When bismuth replacing silicon in orthorhombic Mg₂GeSiN₄ (Pmn2₁) (1 in 4) is calculated with DFT (r2SCAN), the substitution energy is 6.58 eV.
We ran DFT (PBEsol) on trigonal Cu₉NiLi₂ (P3̄m1) and found that its bulk modulus is 133 GPa.
When the (112̄0) face of rhombohedral Al₂Pt₄YMg (R3̄m) (10.7 Å film) is calculated with BEEF-vdW, the work function is 4.51 eV.
When antimony replacing iridium in L10 IrNb (1 in 16) is calculated with hybrid DFT (HSE06), the density of states within about 0.4 eV of the Fermi level is 0.569 states/eV per atom.
When the (010) face of orthorhombic NiCs₂Po₂ (Immm) (8.4 Å film) is calculated with HSE12, the computed smallest direct gap is 1.620 eV.
When phosphorus replacing nitrogen in perovskite ZrLaNO₂ (1 in 8) is calculated with hybrid DFT (HSE06), the substitution energy is 2.13 eV.
We ran vdW-DF-C09 on the (0001) surface of Ca2IrZn6 (P-3m1) (6.0 Å film) (remark: doubtful: it includes the strain energy of another functional's geometry) and found that its surface energy is 1.41 J/m2.
When a neutral O interstitial in Rh3PtGa2 (P2/m) (24-atom cell) is calculated with optB86b-vdW, the density of states within about 0.4 eV of the Fermi level is 0.695 states/eV per atom.
When a neutral missing barium atom in trigonal Sr₇Ba₂ (P3̄m1) (36-atom cell) is calculated with DFT (PBEsol), the density of states within about 0.4 eV of the Fermi level is 1.391 states/eV per atom.
When bismuth replacing copper (site 1 of 3) in triclinic Cu₂C₃S₃ (P1̄) (25% Bi) is calculated with DFT (r2SCAN), the density of states within about 0.4 eV of the Fermi level is 0.239 states/eV per atom.
When the (101) surface of BaLa2O2 (I4/mmm) (8.1 Å film) is calculated with hybrid DFT (HSE06), the computed band gap is 0.00 eV.
When neutral interstitial sulfur in rhombohedral HgCd₇S₇Se (R3m) (48-atom cell, from the pure elements) is calculated with vdW-DF3-opt1 (remark: doubtful: it includes the strain energy of another functional's geometry), the defect formation energy is 1.05 eV.
We ran r²SCAN+D4 on a neutral missing zinc atom (site 4 of 4) in trigonal Zn₄Hg₃CdS₈ (P3m1) (48-atom cell) (remark: doubtful: the moment doesn't fit the electron count, so bands are partly filled on this k-mesh) and found that its net spin moment of the cell is 0.750 μB and its largest spin moment on one atom is 0.120 μB.
When a neutral missing gold atom in tetragonal AuPtBaAs₂ (P4/nmm) (30-atom cell, from the pure elements) is calculated with PET-OMat-S (machine-learned potential), the defect formation energy is 0.18 eV.
We ran optPBE-vdW on a 2D sheet of monoclinic CoTeBr (C2/m) (5 layers) and found that its computed band gap is 0.52 eV.
We ran hybrid DFT (HSE06) on the (311) face of L12 Ni₃Mn (Pm3̄m) (4.2 Å film) (remark: doubtful) and found that its work function is 4.18 eV.